Simulation summary

Within DFT-r2SCAN, BeB2O4 (I-42d) is found to have a computed least direct gap of 8.70 eV.